With HSE06 hybrid DFT, we obtain for a two-dimensional (2D) nanosheet of TiBr3 (isotropic in-plane strain of +1.5%) a magnetic moment of 0.25 μB/atom.

With revTPSS, we obtain for fcc Ni a magnetic moment of 0.67 μB/atom. Measurements on it find a saturation moment per atom of 0.6 μB (fcc).

With PW91+U, we obtain for MnCr2S4 in C2/m (+2.4% axial strain in the [010] direction) a magnetic moment of 0.14 μB/atom. In the lab, unstrained MnCr2S4 (spinel, Fd-3m) shows a saturation moment per atom of 0.171 μB (1.5 K, extrapolated to zero field, magnetization).

With DFT (PBE), we obtain for AuCuMn2As2 in P-4m2 a magnetic moment of 1.14 μB/atom.

With optB86b-vdW, we obtain for TiReTe4 in P-6m2 (under 3 GPa) a magnetic moment of 0.03 μB/atom.

With LDA (VWN), we obtain for PbReSe4 in P3m1 (under 0.5 GPa) a magnetic moment of 0.09 μB/atom.

With r2SCAN meta-GGA, we obtain for Cd4Mn2S3Se3 in P3m1 (at the lattice parameters of Cd4Zn2S3Se3) a magnetic moment of 0.83 μB/atom.

Calculations on TaCrMoC3 in P3m1 ((0001) in-plane biaxial strain of +2%) with r2SCAN meta-GGA yield a magnetic moment of 0.33 μB/atom.